Q: What does r²SCAN on r²SCAN+rVV10 geometries give for a C atom (in C6H18N3Sn; bonded to 3 H and N; one of 6 alike) of the adsorbed product of the step O-H* + Sn(NMe2)4 → O-Sn(NMe2)3* + HNMe2 on a-SiO₂ functionalized with OH at 4.1 groups/nm² (adsorbed at a surface density of 0.69 × 10¹⁴ per cm²) (remark: one small patch, and a learned potential made the glass; the surface is metastable, as it has a lower form; the product may have lower forms)?
A: The ground-state partial charge on C from Bader analysis is 0.37 e, the Bader charge of C with the core hole (hole charge included) is -0.76 e, the number of electrons gained by the adsorbate on core-hole formation from Bader analysis, which overestimates the charge transfer is 0.07 and the CLS_max − CLS_min for C 1s over like atoms (initial state) is 0.38 eV.

Task: estimate the r²SCAN result for the silicon vacancy next to fluorine in an interstitial position in 4H-SiC [P6₃mc, no. 186] (4H polytype, charge -3, on the Si site with 4 C at 1.88 to 1.89 Å, atom: C with 3 Si at 1.76 to 1.77 Å, 2.5 Å from the defect).
Answer: ground-state q_Bader(C) -2.62 e and Bader charge difference Δq of C (defective minus pristine crystal) 0.11 e